DFT results

| compound | case | method | remark | result |
|---|---|---|---|---|
| a shorted capacitor of polar (Pca21) Hf0.5Zr0.5O2 (001) between O-ended IrO2(100) electrodes | 4 cation planes thick, ordered alloy, rutile IrO2 strained to fit the film, abrupt single-domain model, polarization counted from cubic fluorite, polarity named as it started, planes counted from the interface that the polarization points away from | r²SCAN+rVV10 | not checked against measurements; the film distorted out of its phase | layer-resolved out-of-plane cation–anion polar shift (cation layer 2) -0.04 Å; layer-resolved out-of-plane cation–anion polar shift (cation layer 3) 0.08 Å |
| polar Pca2_1 Hf$_{0.5}$Zr$_{0.5}$O$_{2}$(001) slab between the Ta faces of two TaC(111) electrodes shorted together | 8 cation planes thick, ordered alloy, rock-salt TaC strained to fit the film, abrupt single-domain model, polarization counted from cubic fluorite, planes counted from the interface that the polarization points away from | r²SCAN+rVV10 | not checked against measurements | layer-resolved out-of-plane cation–anion polar shift (cation layer 2) 0.30 Å; layer-resolved out-of-plane cation–anion polar shift (cation layer 3) 0.31 Å; layer-resolved out-of-plane cation–anion polar shift (cation layer 4) 0.32 Å; layer-resolved out-of-plane cation–anion polar shift (cation layer 5) 0.32 Å; layer-resolved out-of-plane cation–anion polar shift (cation layer 6) 0.33 Å; layer-resolved out-of-plane cation–anion polar shift (cation layer 7) 0.32 Å |
| polar Pca2_1 ZrO$_{2}$(001) slab between the N faces of two MoN(0001) electrodes shorted together | monodomain film of 8 cation layers, abrupt interfaces, MoN in the NiAs structure strained to match it, cubic fluorite as the nonpolar reference, layer 1 at the tail of the polarization vector | r²SCAN+rVV10 | not checked against measurements; the electrode is strained by up to 7.6%; an electrode reconstructed | layer-resolved out-of-plane cation–anion polar shift (cation layer 2) 0.38 Å; layer-resolved out-of-plane cation–anion polar shift (cation layer 3) 0.39 Å; layer-resolved out-of-plane cation–anion polar shift (cation layer 4) 0.39 Å; layer-resolved out-of-plane cation–anion polar shift (cation layer 5) 0.39 Å; layer-resolved out-of-plane cation–anion polar shift (cation layer 6) 0.40 Å; layer-resolved out-of-plane cation–anion polar shift (cation layer 7) 0.40 Å |
| ferroelectric Pca2_1 Hf$_{0.5}$Zr$_{0.5}$O$_{2}$(001) film sandwiched between Mo(110) electrodes under short-circuit conditions | 8 cation planes thick, ordered alloy, bcc Mo strained to fit the film, abrupt single-domain model, polarization counted from cubic fluorite, with 1/2 O added and 1/2 H added for each outermost cation at its top interface, polarized toward the top interface, planes counted from the interface that the polarization points away from | r²SCAN+rVV10 | not checked against measurements | layer-resolved out-of-plane cation–anion polar shift (cation layer 2) 0.27 Å; layer-resolved out-of-plane cation–anion polar shift (cation layer 3) 0.28 Å; layer-resolved out-of-plane cation–anion polar shift (cation layer 4) 0.29 Å; layer-resolved out-of-plane cation–anion polar shift (cation layer 5) 0.29 Å; layer-resolved out-of-plane cation–anion polar shift (cation layer 6) 0.29 Å; layer-resolved out-of-plane cation–anion polar shift (cation layer 7) 0.29 Å |
| ferroelectric Pca2_1 ZrO$_{2}$(001) film sandwiched between Ti(0001) electrodes under short-circuit conditions | 8 cation planes thick, hcp Ti strained to fit the film, abrupt single-domain model, polarization counted from cubic fluorite, planes counted from the interface that the polarization points away from | r²SCAN+rVV10 | not checked against measurements; the film became distorted at an interface | layer-resolved out-of-plane cation–anion polar shift (cation layer 2) 0.26 Å; layer-resolved out-of-plane cation–anion polar shift (cation layer 3) 0.27 Å; layer-resolved out-of-plane cation–anion polar shift (cation layer 4) 0.27 Å; layer-resolved out-of-plane cation–anion polar shift (cation layer 5) 0.27 Å; layer-resolved out-of-plane cation–anion polar shift (cation layer 6) 0.27 Å; layer-resolved out-of-plane cation–anion polar shift (cation layer 7) 0.18 Å |
| MoSi$_{2}$(001)/Pca2_1-Hf$_{0.5}$Zr$_{0.5}$O$_{2}$(001)/MoSi$_{2}$(001) junction in short circuit with Si termination of both electrodes | 8 cation planes thick, ordered alloy, tetragonal MoSi2 strained to fit the film, abrupt single-domain model, polarization counted from cubic fluorite, planes counted from the interface that the polarization points away from | r²SCAN+rVV10 | not checked against measurements | layer-resolved out-of-plane cation–anion polar shift (cation layer 2) 0.32 Å; layer-resolved out-of-plane cation–anion polar shift (cation layer 3) 0.33 Å; layer-resolved out-of-plane cation–anion polar shift (cation layer 4) 0.33 Å; layer-resolved out-of-plane cation–anion polar shift (cation layer 5) 0.33 Å; layer-resolved out-of-plane cation–anion polar shift (cation layer 6) 0.34 Å; layer-resolved out-of-plane cation–anion polar shift (cation layer 7) 0.35 Å |
| polar Pca2_1 Hf$_{0.5}$Zr$_{0.5}$O$_{2}$(001) slab between the N faces of two MoN(0001) electrodes shorted together | 8 cation planes thick, ordered alloy, NiAs-type MoN strained to fit the film, abrupt single-domain model, polarization counted from cubic fluorite, planes counted from the interface that the polarization points away from | r²SCAN+rVV10 | not checked against measurements; the electrode is strained by up to 8.1%; an electrode reconstructed | layer-resolved out-of-plane cation–anion polar shift (cation layer 2) 0.26 Å; layer-resolved out-of-plane cation–anion polar shift (cation layer 3) 0.30 Å; layer-resolved out-of-plane cation–anion polar shift (cation layer 4) 0.31 Å; layer-resolved out-of-plane cation–anion polar shift (cation layer 5) 0.32 Å; layer-resolved out-of-plane cation–anion polar shift (cation layer 6) 0.33 Å; layer-resolved out-of-plane cation–anion polar shift (cation layer 7) 0.33 Å |
| ferroelectric Pca2_1 Hf$_{0.5}$Zr$_{0.5}$O$_{2}$(001) film sandwiched between Ni(110) electrodes under short-circuit conditions | d = 8 cation planes, ordered cation sublattice, fcc Ni strained to be commensurate with the film, one domain, abrupt junctions, P referred to cubic fluorite and pointing toward higher plane numbers | r²SCAN+rVV10 | not checked against measurements | layer-resolved out-of-plane cation–anion polar shift (cation layer 2) 0.33 Å; layer-resolved out-of-plane cation–anion polar shift (cation layer 3) 0.33 Å; layer-resolved out-of-plane cation–anion polar shift (cation layer 4) 0.33 Å; layer-resolved out-of-plane cation–anion polar shift (cation layer 5) 0.34 Å; layer-resolved out-of-plane cation–anion polar shift (cation layer 6) 0.35 Å; layer-resolved out-of-plane cation–anion polar shift (cation layer 7) 0.36 Å |
| polar Pca2_1 Hf$_{0.5}$Zr$_{0.5}$O$_{2}$(001) slab between the Hf faces of two HfN(111) electrodes shorted together | 8 cation planes thick, ordered alloy, rock-salt HfN strained to fit the film, abrupt single-domain model, polarization counted from cubic fluorite, planes counted from the interface that the polarization points away from | r²SCAN+rVV10 | not checked against measurements; the electrode is strained by up to 5.3%; the film became distorted at an interface | layer-resolved out-of-plane cation–anion polar shift (cation layer 2) 0.25 Å; layer-resolved out-of-plane cation–anion polar shift (cation layer 3) 0.26 Å; layer-resolved out-of-plane cation–anion polar shift (cation layer 4) 0.26 Å; layer-resolved out-of-plane cation–anion polar shift (cation layer 5) 0.26 Å; layer-resolved out-of-plane cation–anion polar shift (cation layer 6) 0.26 Å; layer-resolved out-of-plane cation–anion polar shift (cation layer 7) 0.18 Å |